Calculated properties

## wurtzite AlN [P63mc], C on N's site next to Si on Al's site, charge +1, spin 1/2, about Cs symmetry, nucleus: Al with 3 N at 1.87 to 1.91 Å and 1 C at 1.99 Å, 1.99 Å from the atom with the most spin, mean of 2 alike
HSE results
remark: the isotropic part lacks core polarization
smallest-magnitude principal component of A(²⁷Al): -9.86 MHz
intermediate-magnitude principal component of A(²⁷Al): -19.9 MHz
principal ²⁷Al hyperfine coupling of largest magnitude: -21.0 MHz